First-principles data

- bare, unpassivated (-111) surface of the monoclinic polymorph of ZrO2, surface Zr atom (bonded to 6 O, and to F of the adsorbate; 0.8 Å below the adsorbate-free surface's top heavy atom; one of 2 alike) beside intact adsorbed ClF3, coverage 0.75 per nm²: r2SCAN on r2SCAN+rVV10 geometries (remark: at best metastable, as a reacted form is lower) ground-state q_Bader(Zr) 2.65 e, Bader charge on core-ionised Zr, counting the hole's positive charge 2.71 e, CLS_max − CLS_min for Zr 3d5/2 over like atoms (initial state) 0.33 eV
- single Mg adatom at a close-packed step on vicinal Nb(110): DFT-PBEsol first-neighbour Nb distance at the step foot 2.84 Å, q_Bader at the step foot 0.99 e, magnitude of the Hirshfeld spin moment at the step's foot 0.00 Bohr magnetons
- 2H-WS2 (P63/mmc) with Te on 6.25% of the S sites (2.3×10²¹ cm⁻³), bulk layered crystal, periodic array of neutral dopants, at the undoped r2SCAN+rVV10 lattice, no spin-orbit coupling: LAK on r2SCAN+rVV10 geometries (remark: not checked against measurements) no. of free carriers per dopant (host conduction or valence band) 0.00
- the reactant complex of the gas-phase insertion TaBr5 + GeH2 → Ta(GeH2Br)Br4, singlet: ωB97M-V//ωB97X-D3(BJ) (remark: not checked against measurements) enthalpy relative to the separated reactants at 298 K -115.5 kJ mol⁻¹
- polar orthorhombic (Pca21) Hf0.75Zr0.25O2 with Sc on 12.5% of the cation sites and compensating vacancies on 3.12% of the O sites, stress-free, one quasi-random Hf21Zr7Sc4O62 cell, single domain, axis 1 the long one and 3 along the polarization as counted from fluorite: r2SCAN+rVV10 (remark: not checked against measurements) second-order elastic constant C11 347 GPa, second-order elastic constant C22 403 GPa, second-order elastic constant C33 414 GPa, second-order elastic constant C23 136 GPa, second-order elastic constant C13 112 GPa, second-order elastic constant C12 146 GPa
- polar orthorhombic (Pca21) ZrO2 with Sn on 6.25% of the cation sites, (001) film at +2% biaxial strain, one quasi-random Zr30Sn2O64 cell, single domain, axis 1 the long one and 3 along the polarization as counted from fluorite: r2SCAN+rVV10 electronic (clamped-ion) part of the piezoelectric coefficient e33 0.58 C/m², internal-strain term of e33 -3.00 C/m², C33 at fixed internal atomic coordinates 407 GPa
- anatase (titanium dioxide), vanadium-for-Ti substitution, charge -1, spin 1, about C2v symmetry: DD-PBE0 on HSE06 geometries net spin magnetization summed over all O sites 0.08 electrons, net spin magnetization summed over all Ti sites 0.18 electrons, net spin magnetization summed over all V sites 1.75 electrons
- amorphous oxide with a metal composition of In:Ga:Zn = 1:4:1, O atom (bonded to 2 Ga and 1 Zn; 3.31 Å from the defect) at interstitial H (charge -1; as a hydroxyl; nearest metals Ga at 2.5 Å, Zn at 2.7 Å, In at 2.7 Å, Ga at 3.0 Å and In at 3.0 Å): LAK on r2SCAN geometries (remark: such values missed their lab check; a learned potential made the glass; it may ionize in a larger cell; metals trap two of the electrons, and in HSE06 such forms are almost never as stable as charge +1; includes a lasting rearrangement of the glass) ¹⁷O quadrupole coupling constant (C_Q) 3.69 MHz
- aqueous-phase Si–Cl bond breaking by F⁻ attack on a Si(SiH3)3–Cl cluster representing silicon after halogen etching, 2 further explicit waters, etchant at 1 mol/L, associative path: ωB97M-V/C-PCM//B3LYP-D4 (remark: this method missed its lab check; no saddle was found, so a constrained structure stands in for it) Gibbs energy at 25 °C of the second transition state, where the silicon–chlorine bond breaks, referenced to infinitely separated reactants -49.8 kJ mol⁻¹
- gas-phase ligand exchange between HfHCl3 and AlH3 to form HfH2Cl2 and AlH2Cl: collision-limit rate theory on ωB97M-V//ωB97X-D3(BJ) (remark: not checked against measurements; no saddle was found, and the real rate may be far lower; the pair may be trapped as a complex) log10 rate constant (upper bound, cm3 molecule-1 s-1, 100 °C, high-P limit) -14.8, log10 rate constant (upper bound, cm3 molecule-1 s-1, 200 °C, high-P limit) -13.4, log10 rate constant (upper bound, cm3 molecule-1 s-1, 300 °C, high-P limit) -12.4, log10 rate constant (upper bound, cm3 molecule-1 s-1, 400 °C, high-P limit) -11.7
- alpha-Al2O3 (space group R-3c), Mg on Al's site next to Zr on Al's site, charge +1, spin 1/2, about C1 symmetry, nucleus: Al with 6 O at 1.81 to 2.01 Å, 1.84 Å from the atom with the most spin: DD-PBE0 on HSE06 geometries (remark: the isotropic part lacks core polarization) isotropic component of the aluminum-27 hyperfine interaction -30.4 MHz, ²⁷Al anisotropic hyperfine constant b (A∥ = a + 2b) 1.03 MHz
- gas-phase addition WO2Cl2 + SiCl(CH3)3 → WO(Si(CH3)3(O))Cl3: ωB97M-V//ωB97X-D3(BJ) Eckart-barrier tunneling enhancement factor at the highest saddle point at 100 °C 1, Eckart-barrier tunneling enhancement factor at the highest saddle point at 200 °C 1, Eckart-barrier tunneling enhancement factor at the highest saddle point at 300 °C 1, Eckart-barrier tunneling enhancement factor at the highest saddle point at 400 °C 1